First-principles data

r²SCAN on r²SCAN+rVV10 geometries run on (-111)-oriented monoclinic HfO2 after surface hydroxylation (2.3 × 10¹⁴ terminal and 2.3 × 10¹⁴ bridging OH groups/cm²), surface O atom (bonded to 3 Hf, and to Si of the adsorbate; 1.4 Å below the adsorbate-free surface's top heavy atom) beside intact adsorbed SiH3(NMe2), surface coverage 0.76 nm⁻² finished: ground-state Bader charge of O = -1.46 e, QTAIM charge of O in the presence of the core hole, including the hole's charge = -0.89 e
r²SCAN on r²SCAN+rVV10 geometries run on Ir(111) with a quarter monolayer of O adsorbed at fcc hollows in a (2×2) pattern, surface O atom (bonded to H and Ir, and to Si of the adsorbate; 1.1 Å above the adsorbate-free surface's top heavy atom) beside reacted SiH2(NMe2)2 (split into C4H12N2Si (on Ir and O), H (on O) and H (on Ir)), surface coverage 0.98 nm⁻² (remark: other products may be lower) finished: ground-state Bader charge of O = -1.39 e, QTAIM charge of O in the presence of the core hole, including the hole's charge = -0.97 e